{"compound": "SnGe4S5", "space_group": "R3m", "method": "PET-OMat-S (machine-learned potential)", "elastic constant C44 [GPa]": 32.73, "Poisson's ratio (Hill average)": 0.251, "longitudinal speed of sound in a polycrystal [km/s]": 3.888, "transverse speed of sound in a polycrystal [km/s]": 2.242, "elastic Debye temperature [K]": 264.7}
{"compound": "rocksalt LuTe", "method": "DFT (PBE)", "elastic constant C44 [GPa]": 1.07, "Poisson's ratio (Hill average)": 0.384}
{"compound": "In3GaTe4", "space_group": "P3m1", "method": "PET-OMat-S+D3(BJ) (machine-learned potential)", "elastic constant C44 [GPa]": 10.29, "Poisson's ratio (Hill average)": 0.275}
{"compound": "RuNiAl4", "space_group": "R-3m", "method": "SevenNet-l3i5 (machine-learned potential)", "elastic constant C44 [GPa]": 19.78, "Poisson's ratio (Hill average)": 0.409, "longitudinal speed of sound in a polycrystal [km/s]": 5.099, "transverse speed of sound in a polycrystal [km/s]": 2.003, "elastic Debye temperature [K]": 268.2}